compound, system, method, remark, result
amorphous SiO2 functionalized with 4.1 Si-CH3 groups per square nanometer, "reaction MoCl5 → MoCl4* + Cl* (opening one of the surface's Si-O bonds), A = 1.45 nm² per cell", rev-vdW-DF2//r2SCAN+rVV10, not checked against measurements; may include the release of crowding strain; one patch of a glass that a learned potential made; the slab may have a lower form, energy change of reaction from isolated reactants to adsorbed products 1.23 eV
clean C54-TiSi2(001), "reaction RuCpEt(CO)2 → C9H9O2Ru* + H* (by C-H scission; RuCpEt(CO)2 = dicarbonyl(cyclopentadienyl)(ethyl)ruthenium), A = 1.57 nm² per cell", r2SCAN+rVV10, not checked against measurements; the product is barely a minimum; the slab has a lower form, energy change of reaction from isolated reactants to adsorbed products -1.97 eV
CH3C(O)CHCHCHCH* → CH3C(O)CHCCHCH* + H* on Ir(111), -, RPBE//rev-vdW-DF2, not checked against measurements, reaction energy with each species adsorbed separately -0.28 eV
CH2CH(C)O* → CH2CHO* + C* on Mo(321), -, optB88-vdW//rev-vdW-DF2, not checked against measurements, reaction energy with each species adsorbed separately -0.13 eV
"amorphous HfO2 with 6.7 OH per nm², carrying the product of O-H* + RuCp2 → O-Ru(C5H5)* + CpH", "reaction Ru(C5H5)* + H2 → RuH* + CpH, A = 1.19 nm² per cell", HSE06-D3(BJ)//r2SCAN+rVV10, not checked against measurements; a structure isn't fully relaxed; one patch of a glass that a learned potential made; the reference surface relaxed to a lower form, net reaction energy with reactants and products at infinite separation 3.49 eV
"NH2/NH-terminated amorphous Si3N4 (4.3 NH2/nm², 4.3 NH/nm²)", "reaction [C6H4N3]* + Ru(tmm)(CO)3 → [C6H4N3]Ru(tmm)(CO)2* + CO (Ru(tmm)(CO)3 = tricarbonyl(trimethylenemethane)ruthenium) at a full inhibitor layer of benzotriazole (bound by benzotriazole + NH2* → C6H4N3* + NH3; 3.4 per nm²), less one molecule per cell,, A = 1.16 nm² per cell", rev-vdW-DF2//r2SCAN+rVV10, not checked against measurements; its edge-sharing tetrahedra may be unusually reactive; one patch of a glass that a learned potential made; the slab has a lower form, energy change of reaction from isolated reactants to adsorbed products 0.79 eV; net reaction energy with reactants and products at infinite separation 0.79 eV
"Si(100)-(2×1), with one F on each dimer atom", "etch step (*Si)2SiF2 + F(g) → (*Si)SiF3 + *Si• (F• breaking the Si-Si back bond; once the site has reacted with 1 F2), 1.18 nm² cell", HSE06-D3(BJ)//r2SCAN+rVV10, not checked against measurements; its electronic state is in doubt, energy of the product relative to the separated reactants -3.86 eV
ScBr3 + Al → ScBr2 + AlBr (all species adsorbed on Al/Sc-terminated Al3Sc(111)), -, rev-vdW-DF2, this method puts whole depositions too far uphill, reaction energy with each species adsorbed separately 0.81 eV
bare Ru(0001) surface, "reaction MoCl3* → MoCl2* + Cl* (further dissociation; following MoCl5 → MoCl4* + Cl* and then MoCl4* → MoCl3* + Cl*; the grafted Mo is bonded to four Ru of the surface), A = 1.01 nm² per surface cell", rev-vdW-DF2//r2SCAN+rVV10, not checked against measurements; other bonds change too; the initial surface has a lower form, reaction energy -1.32 eV
hydroxylated m-ZrO2(-111) with 4.5 bridging OH/nm², "reaction O-H* + HfCl4 → O-HfCl3* + HCl at a full inhibitor layer of butanethiol (bound by BuSH + OH* → C4H9S* + H2O; 3.0 per nm²), less one molecule per cell,, A = 1.33 nm² per cell", optB88-vdW//r2SCAN+rVV10, not checked against measurements, net reaction energy with reactants and products at infinite separation -1.19 eV
H elimination from cyclo[CH2CH2CH2CHCH2CH2CHCH]* on Rh(111) to give cod* + H*, "cod: 1,5-cyclooctadiene", optB88-vdW//rev-vdW-DF2, not checked against measurements, reaction energy with each species adsorbed separately -0.21 eV
reaction Ta(N(CH3)2)2N* → Ta(N(CH3)2)2* + N* on N-terminated ε-TaN(10-11), -, RPBE//rev-vdW-DF2, this method puts whole depositions too far uphill, reaction energy with each species adsorbed separately 1.18 eV
elementary step SiHI2* → SiHI* + I* on the Si-terminated (011) surface of MnP-type RhSi (axes b < a < c), -, rev-vdW-DF2, not checked against measurements, reaction energy with each species adsorbed separately -0.31 eV
otherwise H-covered Si(110), "reaction Cl* + H* → HCl(g) (recombinative desorption) at two top atoms that surface each other across a trough (Si-Cl and Ge-H), 1.25 nm² cell", HSE06-D3(BJ)//r2SCAN+rVV10, not checked against measurements, energy of reaction to the separated products 2.87 eV; surface reaction energy excluding product desorption 2.61 eV; desorption energy E_des (gaseous product) 0.26 eV
Al–I bond scission in Al(Me-amd)I2* yielding Al(Me-amd)I* + I* on the Al/Ni termination of NiAl(110), "Me-amd: N,N'-dimethylacetamidinate", optB88-vdW//rev-vdW-DF2, this method puts whole depositions too far uphill, reaction energy with each species adsorbed separately -0.27 eV
bare W(110) surface, "reaction C4H7O* + H2O → butanal + OH* at a full inhibitor layer of butanal (bound by butanal → C4H7O* + ½ H2; 4.0 per nm²), A = 1.48 nm² per cell", RPBE//r2SCAN+rVV10, r2SCAN+rVV10 missed its lab check on layers' densities and losses; other bonds change too, net reaction energy with reactants and products at infinite separation -0.05 eV; desorption energy E_des of the gas-phase product -0.51 eV